Calculated properties

Mn6VO12 (R-3)
functional: HSE
largest sphere-integrated Mn moment magnitude: 3.30 Bohr magnetons
largest sphere-integrated V moment magnitude: 0.23 Bohr magnetons

V₂O₂F₃ (No. 2)
functional: HSE
largest sphere-integrated V moment magnitude: 1.50 Bohr magnetons

Cu₅SbCl₁₂ (No. 12)
functional: HSE
largest sphere-integrated Cu moment magnitude: 0.66 Bohr magnetons
largest sphere-integrated Cl moment magnitude: 0.14 Bohr magnetons

Li₂NpMo₂O₁₀ (No. 2)
functional: HSE
largest sphere-integrated Np moment magnitude: 0.81 Bohr magnetons

Sr₂Ca₆Mn₇FeO₂₄ (No. 38)
functional: HSE
largest sphere-integrated Fe moment magnitude: 3.39 Bohr magnetons
largest sphere-integrated Mn moment magnitude: 2.62 Bohr magnetons

Tl₂MgCr₃F₁₂ (No. 166)
functional: HSE
largest sphere-integrated Cr moment magnitude: 2.69 Bohr magnetons

Ba₃Cu₂O₄F₂ (No. 139)
functional: HSE
largest sphere-integrated Cu moment magnitude: 0.65 Bohr magnetons

FeOBr (No. 59)
functional: HSE
largest sphere-integrated Fe moment magnitude: 3.91 Bohr magnetons
largest sphere-integrated Br moment magnitude: 0.19 Bohr magnetons
largest sphere-integrated O moment magnitude: 0.18 Bohr magnetons

FeSn₂O₂Cl₂ (No. 12)
functional: HSE
largest sphere-integrated Fe moment magnitude: 3.38 Bohr magnetons

PbCu₂MnCl₆ (No. 148)
functional: HSE
largest sphere-integrated Mn moment magnitude: 4.51 Bohr magnetons

Li₅MnO₄ (No. 2)
functional: HSE
largest sphere-integrated Mn moment magnitude: 3.31 Bohr magnetons

TlMn(PO₄)₂ (No. 148)
functional: HSE
largest sphere-integrated Mn moment magnitude: 2.60 Bohr magnetons